Calculated properties

Calculations on a (100) slab of Sr$_2$In$_2$O$_5$ (strontium indium oxide) (C2/m, No. 12) (4.8 Å thick) with HSE06 yield an ionization potential (IP) of 4.55 eV.

In experiments on undoped GaS (P63/mmc), the band gap is 2.5 eV. Calculations on Rh replacing S in β-gallium(II) sulfide (P6$_3$/mmc, No. 194) (1 out of 16) with r²SCAN+rVV10 yield a computed width of the largest electronic gap close to E$_F$ of 1.142 eV and a computed energy separation between the highest filled and lowest empty states of 0.000 eV.

With OFR2, we obtain for a freestanding sheet of Lu$_2$CAt$_2$ (P$\bar{3}$m1, No. 164) (layer count 3) a CBM depth below vacuum of 4.03 eV.

With r2SCAN, we obtain for BaSrLa$_2$Ni$_2$O$_8$ (Amm2, No. 38) a mean interatomic distance between barium and its 9 nearest neighbouring atoms of 2.702 Å.

Calculations on intermetallic CoNi$_2$Cu (100) (I4/mmm, No. 139) (5.2 Å thick) with PBEsol yield a work function Φ of 4.93 eV.

Calculations on a freestanding sheet of W$_3$Mo$_2$S$_7$Se$_3$ (Cm, No. 8) (layer number N = 1) with HISS+SOC (remark: doubtful) yield a CBM depth below vacuum of 3.77 eV.

Calculations on intermetallic W$_2$CoPt (100) (I4/mmm, No. 139) (7.5 Å thick) with HSE06 (remark: doubtful: it includes the strain energy of another functional's geometry) yield a surface energy of 3.33 J m-2.

With PBEsol, we obtain for a (110) thin film of La$_3$CuO$_6$ (lanthanum copper oxide) (film thickness ~10 Å, plane indexed on the ordered lattice, Se replacing the outermost O atoms) a CBM depth below vacuum of 5.18 eV.